DFT results

a-Al2O3 with F coverage of 7.2 nm⁻², C atom (bonded to 2 H, C and Ga, and to Al of the surface) of intact adsorbed GaEt3, adsorbate coverage of 0.90 per nm² by PBEsol ΔSCF on r²SCAN+rVV10 geometries (remark: its lab check passed, but had no case like this; one small patch, and a learned potential made the glass; the surface is metastable, as it has a lower form; a bond of the surface opens) -> core-level C 1s binding energy (from the vacuum level of the adsorbate-free surface, calibrated to one measured line) 290.70 eV
bare β-Si3N4 (0001) surface, C atom (in CO; bonded to O, and to N and Si of the surface) of reacted Mo(CO)6 (split into C5MoO5 (on N and Si) and CO (on N and Si)), adsorbate coverage of 0.67 per nm² by PBEsol ΔSCF on r²SCAN+rVV10 geometries (remark: its lab check passed, but had no case like this; the surface is metastable, as it has a lower form; other products may be lower; less sure, as electrons probably drifted into a level that the hole pulls down) -> core-level C 1s binding energy (from the vacuum level of the adsorbate-free surface, calibrated to one measured line) 292.67 eV
a-HfO2 with F coverage of 6.7 nm⁻², C atom (bonded to H, 2 C and Hf; one of 5 alike) of intact adsorbed HfCp(NMe2)3, adsorbate coverage of 0.84 per nm² by r²SCAN ΔSCF on r²SCAN+rVV10 geometries (remark: its lab check passed, but had no case like this; one small patch, and a learned potential made the glass; the surface is metastable, as it has a lower form) -> core-level C 1s binding energy (from the vacuum level of the adsorbate-free surface, calibrated to one measured line) 290.73 eV
wurtzite ZnO(10-10) hydroxylated to 3.0 terminal and 3.0 bridging OH plus 3.0 adsorbed H2O per nm², C atom (in C6H18N3Sn; bonded to 3 H and N; one of 6 alike) of the adsorbed product of the step O-H* + Sn(NMe2)4 → O-Sn(NMe2)3* + HNMe2, adsorbate coverage of 0.75 per nm² by HSE06 ΔSCF on r²SCAN+rVV10 geometries (remark: its lab check passed, but had no case like this; the product may have lower forms) -> core-level C 1s binding energy (from the vacuum level of the adsorbate-free surface, calibrated to one measured line) 290.31 eV
(101) surface of α-cristobalite SiO2 with a single-silanol density of 4.9 nm⁻², C atom (in CH2Zn; bonded to 2 H and Zn) of the adsorbed product of the step O-ZnMe* + H → O-Zn(CH2)* + H2 (earlier: ZnMe2 binds at O-H and loses Me as CH4), adsorbate coverage of 0.61 per nm² by PBEsol ΔSCF on r²SCAN+rVV10 geometries (remark: its lab check passed, but had no case like this; the product may have lower forms; less sure, as electrons probably drifted into a level that the hole pulls down; about the mean of a spin-split line) -> core-level C 1s binding energy (from the vacuum level of the adsorbate-free surface, calibrated to one measured line) 290.21 eV
pristine Cu(100), C atom (in C5H5; bonded to H and 2 C, and to Cu of the surface; one of 4 alike) of reacted MgCp2 (split into C5H5Mg (on Cu) and C5H5 (on Cu)), adsorbate coverage of 0.99 per nm² by PBEsol ΔSCF on r²SCAN+rVV10 geometries (remark: its lab check passed, but had no case like this; other products may be lower) -> core-level C 1s binding energy (from the Fermi level, calibrated to one measured line) 284.21 eV